First-principles data

C5H9NO4 (space group Ibam) by r2SCAN+rVV10 → nitrogen 2p occupation number per atom 4.2, occupied N 2p band center relative to the valence band maximum -6.74 eV
K2U3O8(TeO3)2 (space group P-1) by HSE06 → theoretical Eg 3.9 eV
CuP2 (space group P21/c) by r2SCAN → hole eff. mass (25° from bc-plane normal) 0.46 m₀, hole effective mass along the b axis 0.49 m₀, effective hole mass along a direction tilted 25° from the c axis 0.86 m₀
Ca2RhPt3As4 (space group P-4m2) by r2SCAN → V/N 19 Å³/atom
Ca8Rh3Ag2 (space group Cmmm) by r2SCAN → E_f -0.3 eV per atom
YNiAl3 (space group Pnma) by r2SCAN → C11 191 GPa, C12 51.9 GPa, C13 53.4 GPa, C22 190 GPa, C23 69.3 GPa, C33 180 GPa
Sc2MgZn3 (space group P-3m1) by r2SCAN → V/N 18 Å³/atom
RbBr2Cl (space group R3m) by r2SCAN+rVV10 → effective mass of holes in the a–b plane 3.2 m₀, mh* along c 1.4 m₀
CsAs2S4 (space group P-1) by r2SCAN+rVV10 → V/N 26 Å³/atom
C10H12AgF4N2NbO3 (space group Cmme) by r2SCAN+rVV10 → E_above_hull 194 meV/atom, atomization energy per atom 4.91 eV per atom, density 2.31 g/cm^3
Y2Rh3Si5 (space group C2/c) by r2SCAN → G 72.5 GPa, tensile modulus 188 GPa, transverse contraction ratio 0.30, density 6.40 g/cm^3, bulk modulus of elasticity 156 GPa, universal anisotropy 0.31
CuAuSe3S (space group P21/m) by HSE06 → theoretical minimum direct band gap 1.13 eV, theoretical fundamental gap including spin–orbit effects 0.56 eV, theoretical direct gap Eg,dir with spin-orbit coupling included 1.14 eV
Cs2PtH6 (space group Fm-3m) by r2SCAN → cesium 5p occupation number per atom 6.0, occupied Cs 5p band center relative to the valence band maximum -6.66 eV, platinum 5d occupation number per atom 8.8, occupied Pt 5d band center relative to the valence band maximum -1.67 eV, hydrogen 1s occupation number per atom 1.3, occupied H 1s band center relative to the valence band maximum -1.32 eV
C12H9BrN4O (space group P-1) by r2SCAN+rVV10 → mh* at 10° from [1−11] 0.91 m₀, mh* at 26° from [111] 7.0 m₀, hole eff. mass (30° from bc-plane normal) 34 m₀
RbKTeO3 (space group P-3) by r2SCAN + spin-orbit coupling → spin-splitting energy ΔE (VB) 0.00 meV, spin-splitting parameter α of the valence band 0.00 eV Å, conduction-electron spin splitting 0.00 meV, conduction band spin splitting parameter αc 0.00 eV Å
Y2MnCo (space group R3m) by r2SCAN+rVV10 → bulk modulus of elasticity 52.4 GPa
LaCeAl2O6 (space group P4/mmm) by r2SCAN+U shifted to the HSE06 gap → long-wavelength limit of the optical refractive index n∞ 2.00, clamped-ion dielectric permittivity ε(∞) 4.01, n at 589 nm 2.03, double refraction at long wavelengths 0.000, birefringence at a wavelength of 589 nm 0.000, Abbe number 49
YMgCo2Ge2 (space group P-3m1) by r2SCAN → average Y Bader charge 1.71 e, average Mg Bader charge 1.60 e, average Co Bader charge -0.62 e, average Ge Bader charge -1.03 e
La3In5O12 (space group Ia-3d) by r2SCAN → electron effective mass mn* (density of states) 0.33 m₀, effective density of states in the conduction band at room temperature 4.8e+18 cm^-3, energy offset of the second conduction band from the first 1.83 eV, hole effective mass mp* 7.8 m₀, DOS effective mass m*_DOS (holes) 14 m₀, Nv at room temperature 1.3e+21 cm^-3
CrSbSe (space group P213) by r2SCAN → average Bader volume of Cr 12.5 Å^3, average Bader volume of Sb 27.6 Å^3, average Bader volume of Se 25.5 Å^3
Ti3Ta (space group Imm2) by r2SCAN → logarithmic volume derivative of the magnetic moment 5.67, bulk modulus of elasticity 126 GPa
Ca2CuO2Br (space group R-3m) by r2SCAN → electron effective mass mn* (density of states) 2.8 m₀, effective density of states in the conduction band at room temperature 1.2e+20 cm^-3, energy offset of the second conduction band from the first 1.73 eV, hole effective mass mp* 22 m₀, DOS effective mass m*_DOS (holes) 31 m₀, Nv at room temperature 4.3e+21 cm^-3
Ti2GaC (space group R3m) by r2SCAN → intraband plasma frequency 3.76 eV, √⟨v_F²⟩ 5.28 ×10⁵ m/s, figure of merit ρ0λ 18.7 ×10⁻¹⁶ Ω m², minimum plasma frequency 1.43 eV, maximum plasma frequency 4.50 eV, product of resistivity and electron mean free path along the most favourable axis 13.2 ×10⁻¹⁶ Ω m²
Pr2Ni2Sn (space group Immm) by r2SCAN → absorptive part of the interband relative permittivity at 0.5 eV 51, absorptive part of the interband relative permittivity at 0.75 eV 40, absorptive part of the interband relative permittivity at 1 eV 33, absorptive part of the interband relative permittivity at 1.25 eV 28, absorptive part of the interband relative permittivity at 1.5 eV 26, absorptive part of the interband relative permittivity at 2 eV 22
CaRuGe2 (space group P21/m) by r2SCAN → G 34.4 GPa, tensile modulus 92.2 GPa, transverse contraction ratio 0.34, density 6.01 g/cm^3, bulk modulus of elasticity 94.7 GPa, universal anisotropy 0.88
Ba8W3Re2O24 (space group R-3m) by HSE06 → theoretical Eg 0.4 eV
KNdSiSe4 (space group P21) by r2SCAN+rVV10 → average Bader volume of K 22.0 Å^3, average Bader volume of Nd 20.0 Å^3, average Bader volume of Si 7.7 Å^3, average Bader volume of Se 37.0 Å^3
ScAgGa2 (space group Cmcm) by r2SCAN → intraband plasma frequency 4.32 eV, √⟨v_F²⟩ 5.77 ×10⁵ m/s, figure of merit ρ0λ 16.2 ×10⁻¹⁶ Ω m², minimum plasma frequency 3.85 eV, maximum plasma frequency 4.93 eV, product of resistivity and electron mean free path along the most favourable axis 13.1 ×10⁻¹⁶ Ω m²
BaVOF4 (space group Pca21) by r2SCAN+U → mean local plus induced spin moment per V atom 1 μB
Rh4Ir4Pt (space group I4/mmm) by r2SCAN → absorptive part of the interband relative permittivity at 0.5 eV 186, absorptive part of the interband relative permittivity at 0.75 eV 97, absorptive part of the interband relative permittivity at 1 eV 65, absorptive part of the interband relative permittivity at 1.25 eV 53, absorptive part of the interband relative permittivity at 1.5 eV 46, absorptive part of the interband relative permittivity at 2 eV 35
EuBe3O4 (space group P-62c) by r2SCAN → V/N 10 Å³/atom
U(P2S6)2 (space group I41/a) by r2SCAN+rVV10 → energy separation between the spin-up and spin-down valence band maxima 0.64 eV, absolute difference between majority- and minority-spin CBM energies 0.83 eV